First-principles data

Calculations on 4H-SiC (P63mc) doped with cadmium to 1.3×10²¹ cm⁻³ (2.78% of the carbon sites) (uncharged dopants in a regular array, each on a hexagonal site next to 4 silicon atoms, r2SCAN lattice as before doping, 3m symmetry at the dopant, SOC ignored) with HSE06 on r2SCAN geometries (remark: not checked against measurements; another form is close in energy, and other methods may prefer it) yield a share of the conduction band edge on Cd of 7.7 % and a spin splitting of the conduction band edge (minority minus majority) of 0.018 eV.